DFT results

r2SCAN-D4//ωB97X-D3(BJ) gives the gas-phase dissociative electron attachment e⁻ + HfEt(NMe2)2 → Hf(NMe2)2 + C2H5⁻ (remark: not checked against measurements) a thermochemical onset at 0 K of 3.35 eV. r2SCAN-D4//ωB97X-D3(BJ) gives the gas-phase dissociative electron attachment e⁻ + SnCl3(NEtMe) → SnCl3 + NEtMe⁻ (remark: not checked against measurements) a thermochemical onset at 0 K of 1.68 eV. B2GP-PLYP-D3(BJ)//ωB97X-D3(BJ) predicts that the gas-phase dissociative ionization e⁻ + TiO(OH)2 → Ti(OH)2 + O⁺ + 2 e⁻ (remark: not checked against measurements) has a thermochemical onset at 0 K of 20.65 eV. B2GP-PLYP-D3(BJ)//ωB97X-D3(BJ) gives dissociative electron attachment to gas-phase SnFBr yielding F⁻ and SnBr (remark: not checked against measurements) a thermochemical onset at 0 K of 1.66 eV.